DFT results

rev-vdW-DF2 gives the band of the bend of OH bonded to Si (mixed with the Si-O stretch of OH bonded to Si; motion of the slab's own bonds; one mode per cell) at the reacting site before the step O-H* + SiH2I2 → O-SiH2I* + HI on α-cristobalite SiO2(101) with 4.9 single silanols per nm² (1.6 nm² cell) (remark: such values missed their lab check in r2SCAN+rVV10) a harmonic wavenumber of 976 cm-1.